* Rb3La2V3O12 [C2/c]: G0W0 from r²SCAN (with r²SCAN's spin-orbit coupling added) calculated min. direct gap (G0W0, incl. SOC) 6.18 eV, lowest direct bandgap relative to the fundamental bandgap (one-shot GW with spin-orbit interaction) 0.02 eV